Relaxed structures from a DFT study of the reaction Me* → CH2* + H* (ligand's decomposition on a metal; following CH4 → Me* + H) on bare Al(111)

They can include metastable forms and reference structures, such as a clean host or a free molecule. Learned potentials proposed many of the starting structures, and made any amorphous part.

A slab (Al64CH3), relaxed in r2SCAN+rVV10 with the first 32 atoms held:
68
Lattice="11.281 0 0 -5.6405 9.7696 0 0 0 22.5" pbc="T T F"
Al 0 1.628 6
Al 2.82 1.628 6
Al 5.641 1.628 6
Al 8.461 1.628 6
Al -1.41 4.071 6
Al 1.41 4.071 6
Al 4.23 4.071 6
Al 7.051 4.071 6
Al -2.82 6.513 6
Al 0 6.513 6
Al 2.82 6.513 6
Al 5.641 6.513 6
Al -4.23 8.956 6
Al -1.41 8.956 6
Al 1.41 8.956 6
Al 4.23 8.956 6
Al 1.41 0.814 8.303
Al 4.23 0.814 8.303
Al 7.051 0.814 8.303
Al 9.871 0.814 8.303
Al 0 3.257 8.303
Al 2.82 3.257 8.303
Al 5.64 3.257 8.303
Al 8.461 3.257 8.303
Al -1.41 5.699 8.303
Al 1.41 5.699 8.303
Al 4.23 5.699 8.303
Al 7.051 5.699 8.303
Al -2.82 8.141 8.303
Al 0 8.141 8.303
Al 2.82 8.141 8.303
Al 5.641 8.141 8.303
Al 2.821 0.032 10.605
Al 5.643 -0.001 10.574
Al 8.461 0.001 10.581
Al -1.411 2.448 10.582
Al 1.438 2.427 10.605
Al 4.202 2.426 10.605
Al 7.053 2.448 10.581
Al -2.82 4.885 10.584
Al -0.005 4.884 10.581
Al 2.82 4.888 10.574
Al 5.645 4.883 10.582
Al -4.227 7.323 10.582
Al -1.414 7.325 10.583
Al 1.41 7.328 10.581
Al 4.231 7.328 10.581
Al 5.638 9.768 10.574
Al -0.003 1.622 12.866
Al 5.647 1.622 12.864
Al 8.463 1.625 12.893
Al -1.414 4.072 12.895
Al 1.412 4.079 12.864
Al 4.228 4.077 12.867
Al 7.057 4.07 12.895
Al -2.82 6.505 12.896
Al 0 6.515 12.894
Al 2.82 6.521 12.892
Al 5.64 6.511 12.893
Al -4.238 8.952 12.864
Al -1.404 8.954 12.867
Al 1.414 8.953 12.893
Al 4.225 8.951 12.893
Al 2.82 1.628 13.414
C 2.821 1.625 15.417
H 2.638 0.619 15.805
H 3.783 1.967 15.808
H 2.043 2.285 15.81

A slab (Al64CH3), relaxed in r2SCAN+rVV10 with the first 32 atoms held:
68
Lattice="11.281 0 0 -5.6405 9.7696 0 0 0 22.5" pbc="T T F"
Al 0 1.628 6
Al 2.82 1.628 6
Al 5.641 1.628 6
Al 8.461 1.628 6
Al -1.41 4.071 6
Al 1.41 4.071 6
Al 4.23 4.071 6
Al 7.051 4.071 6
Al -2.82 6.513 6
Al 0 6.513 6
Al 2.82 6.513 6
Al 5.641 6.513 6
Al -4.23 8.956 6
Al -1.41 8.956 6
Al 1.41 8.956 6
Al 4.23 8.956 6
Al 1.41 0.814 8.303
Al 4.23 0.814 8.303
Al 7.051 0.814 8.303
Al 9.871 0.814 8.303
Al 0 3.257 8.303
Al 2.82 3.257 8.303
Al 5.64 3.257 8.303
Al 8.461 3.257 8.303
Al -1.41 5.699 8.303
Al 1.41 5.699 8.303
Al 4.23 5.699 8.303
Al 7.051 5.699 8.303
Al -2.82 8.141 8.303
Al 0 8.141 8.303
Al 2.82 8.141 8.303
Al 5.641 8.141 8.303
Al 2.82 0.033 10.606
Al 5.642 -0.001 10.573
Al 8.461 0.001 10.582
Al 11.279 -0.001 10.574
Al -1.411 2.448 10.583
Al 1.438 2.426 10.606
Al 4.202 2.426 10.606
Al 7.052 2.448 10.582
Al -2.821 4.885 10.583
Al -0.005 4.883 10.582
Al 2.82 4.887 10.573
Al 5.645 4.883 10.583
Al -4.226 7.324 10.583
Al -1.414 7.324 10.583
Al 1.41 7.327 10.582
Al 4.231 7.327 10.582
Al -0.003 1.624 12.866
Al 5.643 1.624 12.864
Al 8.461 1.626 12.895
Al -1.415 4.072 12.895
Al 1.412 4.076 12.865
Al 4.229 4.075 12.866
Al 7.057 4.072 12.895
Al -2.819 6.505 12.895
Al 0.002 6.513 12.895
Al 2.821 6.519 12.892
Al 5.641 6.514 12.895
Al -4.235 8.953 12.865
Al -1.406 8.954 12.866
Al 1.413 8.952 12.892
Al 4.225 8.953 12.893
Al 2.82 1.628 13.436
C 2.821 1.628 15.442
H 1.961 1.079 15.834
H 3.727 1.158 15.833
H 2.775 2.648 15.833

A slab (Al64CH3), relaxed in r2SCAN+rVV10 with the first 32 atoms held:
68
Lattice="11.281 0 0 -5.6405 9.7696 0 0 0 22.5" pbc="T T F"
Al 0 1.628 6
Al 2.82 1.628 6
Al 5.64 1.628 6
Al 8.461 1.628 6
Al -1.41 4.071 6
Al 1.41 4.071 6
Al 4.23 4.071 6
Al 7.051 4.071 6
Al -2.82 6.513 6
Al 0 6.513 6
Al 2.82 6.513 6
Al 5.64 6.513 6
Al -4.23 8.956 6
Al -1.41 8.956 6
Al 1.41 8.956 6
Al 4.23 8.956 6
Al 1.41 0.814 8.303
Al 4.23 0.814 8.303
Al 7.051 0.814 8.303
Al 9.871 0.814 8.303
Al 0 3.257 8.303
Al 2.82 3.257 8.303
Al 5.64 3.257 8.303
Al 8.461 3.257 8.303
Al -1.41 5.699 8.303
Al 1.41 5.699 8.303
Al 4.23 5.699 8.303
Al 7.051 5.699 8.303
Al -2.82 8.141 8.303
Al 0 8.141 8.303
Al 2.82 8.141 8.303
Al 5.64 8.141 8.303
Al 2.821 0.032 10.609
Al 8.461 0.001 10.58
Al 11.279 0 10.572
Al -1.411 2.447 10.582
Al 1.439 2.426 10.609
Al 4.203 2.425 10.609
Al 7.052 2.448 10.583
Al -2.82 4.885 10.584
Al -0.005 4.882 10.582
Al 2.82 4.887 10.571
Al 5.647 4.883 10.582
Al -4.225 7.324 10.582
Al -1.414 7.324 10.583
Al 1.41 7.327 10.58
Al 4.232 7.328 10.579
Al 0.002 9.768 10.572
Al -0.009 1.621 12.865
Al 5.65 1.622 12.863
Al 8.459 1.63 12.897
Al -1.417 4.075 12.9
Al 1.412 4.08 12.865
Al 4.228 4.081 12.866
Al 7.055 4.078 12.896
Al -2.822 6.512 12.896
Al -0.001 6.516 12.895
Al 2.818 6.521 12.887
Al 5.637 6.514 12.891
Al -4.241 8.953 12.868
Al -1.398 8.954 12.863
Al 1.418 8.952 12.891
Al 4.225 8.953 12.886
Al 2.823 1.627 13.399
C 2.821 1.627 15.404
H 2.85 0.605 15.794
H 1.921 2.111 15.793
H 3.689 2.162 15.797

A slab (Al64CH3), relaxed in r2SCAN+rVV10 with the first 32 atoms held:
68
Lattice="11.281 0 0 -5.6405 9.7696 0 0 0 22.5" pbc="T T F"
Al 0 1.628 6
Al 2.82 1.628 6
Al 5.64 1.628 6
Al 8.461 1.628 6
Al -1.41 4.071 6
Al 1.41 4.071 6
Al 4.23 4.071 6
Al 7.051 4.071 6
Al -2.82 6.513 6
Al 0 6.513 6
Al 2.82 6.513 6
Al 5.64 6.513 6
Al -4.23 8.956 6
Al -1.41 8.956 6
Al 1.41 8.956 6
Al 4.23 8.956 6
Al 1.41 0.814 8.303
Al 4.23 0.814 8.303
Al 7.051 0.814 8.303
Al 9.871 0.814 8.303
Al 0 3.257 8.303
Al 2.82 3.257 8.303
Al 5.64 3.257 8.303
Al 8.461 3.257 8.303
Al -1.41 5.699 8.303
Al 1.41 5.699 8.303
Al 4.23 5.699 8.303
Al 7.051 5.699 8.303
Al -2.82 8.141 8.303
Al 0 8.141 8.303
Al 2.82 8.141 8.303
Al 5.64 8.141 8.303
Al 5.664 0.003 10.546
Al 9.84 2.458 10.528
Al -1.394 7.307 10.545
Al 2.817 0.005 10.645
Al 1.423 2.413 10.621
Al 4.216 2.434 10.592
Al 7.033 2.448 10.578
Al 0.002 4.875 10.576
Al 2.831 4.872 10.58
Al 5.64 4.884 10.592
Al 8.451 4.89 10.578
Al -4.225 7.341 10.581
Al 1.43 7.319 10.566
Al 4.24 7.351 10.602
Al 2.856 9.761 10.605
Al 5.64 9.747 10.683
Al -0.164 1.744 12.779
Al -1.319 8.898 12.782
Al 5.615 1.621 12.878
Al 8.385 1.666 12.865
Al -1.46 4.129 12.882
Al 1.393 4.079 12.869
Al 4.213 4.069 12.916
Al 7.023 4.086 12.889
Al -2.809 6.519 12.88
Al 0.013 6.489 12.876
Al 2.813 6.504 12.872
Al 5.642 6.507 12.887
Al 1.424 8.945 12.86
Al -4.219 8.892 13.04
Al 2.837 1.674 13.062
Al 4.208 8.975 13.171
C 1.903 0.514 14.392
H 4.299 9.016 14.782
H 1.082 0.938 14.982
H 2.639 0.106 15.1

A slab (Al64CH3), relaxed in r2SCAN+rVV10 with the first 32 atoms held:
68
Lattice="11.281 0 0 -5.6405 9.7696 0 0 0 22.5" pbc="T T F"
Al 0 1.628 6
Al 2.82 1.628 6
Al 5.64 1.628 6
Al 8.461 1.628 6
Al -1.41 4.071 6
Al 1.41 4.071 6
Al 4.23 4.071 6
Al 7.051 4.071 6
Al -2.82 6.513 6
Al 0 6.513 6
Al 2.82 6.513 6
Al 5.64 6.513 6
Al -4.23 8.956 6
Al -1.41 8.956 6
Al 1.41 8.956 6
Al 4.23 8.956 6
Al 1.41 0.814 8.303
Al 4.23 0.814 8.303
Al 7.051 0.814 8.303
Al 9.871 0.814 8.303
Al 0 3.257 8.303
Al 2.82 3.257 8.303
Al 5.64 3.257 8.303
Al 8.461 3.257 8.303
Al -1.41 5.699 8.303
Al 1.41 5.699 8.303
Al 4.23 5.699 8.303
Al 7.051 5.699 8.303
Al -2.82 8.141 8.303
Al 0 8.141 8.303
Al 2.82 8.141 8.303
Al 5.64 8.141 8.303
Al -0.026 4.904 10.542
Al 0.014 9.759 10.549
Al 2.824 0.022 10.591
Al -1.402 2.444 10.582
Al 1.439 2.443 10.625
Al 4.23 2.445 10.642
Al 7.074 2.444 10.556
Al 2.847 4.866 10.65
Al 5.625 4.885 10.619
Al 8.452 4.896 10.589
Al -4.215 7.333 10.581
Al -1.418 7.335 10.58
Al 1.404 7.322 10.569
Al 4.238 7.304 10.616
Al -5.631 9.759 10.588
Al 2.838 9.751 10.582
Al 5.743 1.57 12.793
Al 1.258 4.167 12.789
Al -0.011 1.634 12.88
Al 8.492 1.618 12.898
Al -1.471 4.09 12.897
Al 7.044 4.066 12.894
Al -2.825 6.535 12.899
Al 2.744 6.535 12.882
Al 5.699 6.539 12.911
Al -0.058 6.564 12.89
Al 1.423 8.939 12.897
Al 4.236 8.944 12.896
Al -4.225 8.971 12.919
Al -1.402 8.975 12.88
Al 2.788 1.573 13.071
Al 4.276 4.053 13.06
H 4.207 5.81 13.807
C 3.304 2.959 14.415
H 2.504 3.428 15.001
H 4.031 2.539 15.124

A slab (Al64CH3), relaxed in r2SCAN+rVV10 with the first 32 atoms held:
68
Lattice="11.281 0 0 -5.6405 9.7696 0 0 0 22.5" pbc="T T F"
Al 0 1.628 6
Al 2.82 1.628 6
Al 5.64 1.628 6
Al 8.461 1.628 6
Al -1.41 4.071 6
Al 1.41 4.071 6
Al 4.23 4.071 6
Al 7.051 4.071 6
Al -2.82 6.513 6
Al 0 6.513 6
Al 2.82 6.513 6
Al 5.64 6.513 6
Al -4.23 8.956 6
Al -1.41 8.956 6
Al 1.41 8.956 6
Al 4.23 8.956 6
Al 1.41 0.814 8.303
Al 4.23 0.814 8.303
Al 7.051 0.814 8.303
Al 9.871 0.814 8.303
Al 0 3.257 8.303
Al 2.82 3.257 8.303
Al 5.64 3.257 8.303
Al 8.461 3.257 8.303
Al -1.41 5.699 8.303
Al 1.41 5.699 8.303
Al 4.23 5.699 8.303
Al 7.051 5.699 8.303
Al -2.82 8.141 8.303
Al 0 8.141 8.303
Al 2.82 8.141 8.303
Al 5.64 8.141 8.303
Al 9.841 2.456 10.542
Al 0.016 9.762 10.549
Al 2.817 -0.001 10.643
Al 8.462 0.007 10.57
Al 1.424 2.417 10.625
Al 4.213 2.427 10.591
Al 7.04 2.445 10.579
Al 0.002 4.877 10.582
Al 2.833 4.881 10.589
Al 5.643 4.868 10.58
Al 8.447 4.886 10.59
Al -4.239 7.34 10.618
Al -1.4 7.307 10.556
Al 1.434 7.321 10.582
Al 4.254 7.331 10.616
Al -5.612 9.756 10.648
Al -0.161 1.712 12.79
Al -1.309 8.896 12.793
Al 5.628 1.61 12.88
Al 8.387 1.653 12.891
Al -1.458 4.114 12.897
Al 1.399 4.076 12.881
Al 4.219 4.057 12.919
Al 7.029 4.062 12.899
Al 5.647 6.448 12.911
Al -2.82 6.521 12.892
Al 0.023 6.491 12.898
Al 2.833 6.514 12.896
Al 1.43 8.952 12.897
Al 4.172 9.011 12.882
Al 2.854 1.685 13.072
Al -4.192 8.929 13.058
H 5.535 8.106 13.801
C 1.909 0.547 14.416
H 1.105 1.006 15.003
H 2.635 0.126 15.124

A slab (Al64CH3), relaxed in r2SCAN+rVV10 with the first 32 atoms held:
68
Lattice="11.281 0 0 -5.6405 9.7696 0 0 0 22.5" pbc="T T F"
Al 0 1.628 6
Al 2.82 1.628 6
Al 5.64 1.628 6
Al 8.461 1.628 6
Al -1.41 4.071 6
Al 1.41 4.071 6
Al 4.23 4.071 6
Al 7.051 4.071 6
Al -2.82 6.513 6
Al 0 6.513 6
Al 2.82 6.513 6
Al 5.64 6.513 6
Al -4.23 8.956 6
Al -1.41 8.956 6
Al 1.41 8.956 6
Al 4.23 8.956 6
Al 1.41 0.814 8.303
Al 4.23 0.814 8.303
Al 7.051 0.814 8.303
Al 9.871 0.814 8.303
Al 0 3.257 8.303
Al 2.82 3.257 8.303
Al 5.64 3.257 8.303
Al 8.461 3.257 8.303
Al -1.41 5.699 8.303
Al 1.41 5.699 8.303
Al 4.23 5.699 8.303
Al 7.051 5.699 8.303
Al -2.82 8.141 8.303
Al 0 8.141 8.303
Al 2.82 8.141 8.303
Al 5.64 8.141 8.303
Al 7.069 2.463 10.538
Al 7.036 7.298 10.54
Al 5.614 0.004 10.622
Al 8.464 0.018 10.588
Al 11.268 0.017 10.564
Al 4.2 2.415 10.629
Al -1.399 2.451 10.578
Al -2.812 4.89 10.581
Al 0.002 4.894 10.576
Al 2.815 4.882 10.577
Al 5.636 4.877 10.58
Al -1.412 7.345 10.584
Al 1.407 7.34 10.574
Al 4.221 7.323 10.579
Al 2.814 0.017 10.655
Al 1.416 2.417 10.688
Al 5.78 1.712 12.793
Al -4.299 8.817 12.755
Al 8.517 1.652 12.9
Al -1.364 4.077 12.895
Al 4.226 4.058 12.888
Al 7.102 4.099 12.884
Al 1.43 4.154 12.883
Al -2.801 6.493 12.883
Al 0.017 6.546 12.897
Al 2.836 6.534 12.889
Al 5.622 6.453 12.887
Al 1.437 8.975 12.868
Al 4.223 8.96 12.895
Al -0.016 1.633 12.973
Al -1.388 8.914 13.046
Al 2.701 1.692 13.234
H 1.119 1.608 14.256
C 3.793 0.514 14.42
H 4.59 0.988 15.006
H 3.102 0.046 15.138
